Simulation summary

Mg$_2$Cd$_3$S$_3$Te$_2$ (R3m, #160), (11$\bar{2}$0) slab, film 6.4 angstroms in thickness; hybrid DFT (HSE06); calculated band gap: 2.60 eV
CoNi$_2$Al$_2$ intermetallic (I4/mmm, #139), (001) slab, film 7.2 angstroms in thickness; DFT (LDA); calculated band gap: 0.00 eV
Y$_2$Pd$_2$Au intermetallic (P4/mbm, #127), (100) slab, film 7.4 angstroms in thickness; hybrid DFT (HSE06); calculated band gap: 0.00 eV
GaAl$_3$N$_2$P$_2$ (P3m1, #156), (11$\bar{2}$0) slab, film 3.5 angstroms in thickness; DFT (PBEsol); calculated band gap: 2.57 eV
Mn8GaGe3 (Amm2); DFT (PBEsol); calculated band gap: 0.00 eV
BiSBr (P21/m), sheet, 3 layers; HISS; calculated band gap: 2.45 eV [observed: bulk BiSBr (Pnma): optical gap = 1.96 eV (optical absorption)]
Zr$_5$C$_2$N$_3$ (I4/mmm, #139), (110) slab, film 4.6 angstroms in thickness; SOGGA; calculated band gap: 0.00 eV
zinc hafnium nitride ZnHfN$_2$ (I$\bar{4}$2d, #122), (110) slab, film 8.3 angstroms in thickness; hybrid DFT (HSE06); calculated band gap: 2.14 eV
Co$_4$Ni$_5$Pt intermetallic (Amm2, #38); hybrid DFT (HSE06); calculated band gap: 0.00 eV
molybdenum niobium vanadium selenide Mo$_2$NbVSe$_8$ (Pmm2, #25); rev-vdW-DF2; calculated band gap: 0.00 eV
HfPt$_2$Cu intermetallic, (100)-oriented film, approximately 8 Å in thickness, {110}-oriented in the parent tetragonal frame, silver in place of the outermost copper; optB88-vdW; calculated band gap: 0.00 eV
BaTiO3 (C2/m), (001) surface, 6.0 Å film; DFT (PBEsol); calculated band gap: 3.73 eV [observed: bulk BaTiO3 (perovskite): band gap = 3.4 eV (thermal gap (electron-hole ionisation enthalpy), extrapolated to 0 K)]